DFT results

Formula & Space group & System & Method & Remark & Result \\
\hline
L12 MnPt3 & Pm-3m & -1.6% biaxial strain in the (110) plane & r2SCAN meta-GGA & without LO-TO splitting & top zone-centre optical mode 224 1/cm \\
Ag1 Al1 F6 In2 & Fm$\bar{3}$m & - & PET-MAD-S 1.6 (machine-learned potential) & - & single-crystal elastic constant C11 87.18 GPa; single-crystal elastic constant C12 54.36 GPa; single-crystal elastic constant C44 -2.36 GPa; maximum zone-centre vibrational frequency of the computational cell 563.6 1/cm \\
In1 Pd9 Sb2 & P$\bar{3}$m1 & - & SevenNet-0 (machine-learned potential) & - & volume 16.6 Å3/atom \\
Al1 As2 Ga2 In1 Sb2 & Cm & - & DD-PBE0 & - & theoretical band gap E$_g$ 0.53 eV \\